First-principles data

When ZnSc2GdN (P4/mmm) is calculated with LDA+U+SOC, the density of states within about 0.2 eV of the Fermi energy is 0.791 states/eV per atom, the highest spin moment of any atom is 6.913 μ_B and the largest single-atom μ_orb (magnitude) is 0.002 μ_B.
We ran PBEsol on Zn4FeSc2Ge2 (I4/mmm) (on the lattice of Sc2FeAl4Ge2) and found that its density of states within about 0.2 eV of the Fermi energy is 0.553 states/eV per atom, its spin polarization near the Fermi level is -33.83 %, its VRH shear modulus G is 41.95 GPa, its VRH-averaged elastic modulus E is 108.7 GPa, its stiffness matrix element C11 is 143.3 GPa and its stiffness matrix element C12 is 39.35 GPa.
When Al3PdRh2Zr3 (P-62m) is calculated with r2SCAN-L, the density of states within about 0.2 eV of the Fermi energy is 0.492 states/eV per atom.
We ran r2SCAN on ZnSbAs (P3m1) (-1.5% biaxial strain in the (0001) plane) and found that its density of states within about 0.2 eV of the Fermi energy is 0.347 states/eV per atom, its average Fermi velocity is 9.860 10⁵ m/s, its strain energy is 3.612 meV atom⁻¹ and its average in-plane stress (tensile positive) is -1.755 GPa.
We ran LDA on TiSi2C3 (P3m1) and found that its density of states within about 0.2 eV of the Fermi energy is 0.501 states/eV per atom.
We ran PBEsol on CrMnF6 (R-3) (on the lattice of CdCrF6) and found that its density of states within about 0.2 eV of the Fermi energy is 0.786 states/eV per atom, its spin polarization near the Fermi level is 100 % and its highest spin moment of any atom is 3.914 μ_B.
When Cu3AsS4 (P-43m) (-1% biaxial strain in the (111) plane) is calculated with PBEsol, the density of states within about 0.2 eV of the Fermi energy is 0.298 states/eV per atom, the strain energy is 1.656 meV atom⁻¹ and the average in-plane stress (tensile positive) is -1.435 GPa.
When AlTi2C (R3m) is calculated with HSE06, the density of states within about 0.2 eV of the Fermi energy is 0.250 states/eV per atom and the average Fermi velocity is 5.501 10⁵ m/s.
We ran PBEsol on half-Heusler InLiGe and found that its density of states within about 0.2 eV of the Fermi energy is 0.041 states/eV per atom, its VRH shear modulus G is 36.86 GPa, its VRH-averaged elastic modulus E is 88.50 GPa, its stiffness matrix element C11 is 91.63 GPa, its stiffness matrix element C12 is 28.04 GPa and its stiffness matrix element C44 is 40.69 GPa.
When Al2Ga2SSe5 (P-3m1) is calculated with rev-vdW-DF2, the density of states within about 0.2 eV of the Fermi energy is 0.176 states/eV per atom.
We ran PBEsol on Al2PdBr4Cl2 (I4/mmm) (on the lattice of PdTl2Br4Cl2) and found that its density of states within about 0.2 eV of the Fermi energy is 0.256 states/eV per atom.
When CoPt2Mo (Cmcm) is calculated with AM05, the density of states within about 0.2 eV of the Fermi energy is 1.068 states/eV per atom, the spin polarization near the Fermi level is -25.73 % and the highest spin moment of any atom is 0.514 μ_B.
We ran HSE06 on Al5PAs4 (R-3m) (+3.6% uniaxial strain along [0001], other dimensions held) and found that its density of states within about 0.2 eV of the Fermi energy is 0.273 states/eV per atom.
When PbCoMgLi (F-43m) is calculated with LDA, the density of states within about 0.2 eV of the Fermi energy is 0.742 states/eV per atom and the average Fermi velocity is 4.250 10⁵ m/s.
When PbPd7 (Fm-3m) (at 6 GPa) is calculated with r2SCAN, the density of states within about 0.2 eV of the Fermi energy is 1.129 states/eV per atom.
We ran vdW-DF3-opt1 on Cu3Pt4W (I4/mmm) and found that its density of states within about 0.2 eV of the Fermi energy is 0.541 states/eV per atom.